Computed values

| compound | theory | remark | result |
|---|---|---|---|
| largely disordered Cu3Zr on amorphous ZrO2 with 7 O/nm² between them | DFT (r2SCAN) | a learned potential made the glass | work function Φ of the detached electrode 4.343 eV |
| WZr on amorphous ZrO2 | DFT (r2SCAN) | a learned potential made the glass | work function Φ of the detached electrode 3.494 eV; work of adhesion Wad for rigid separation 3.665 J/m2 |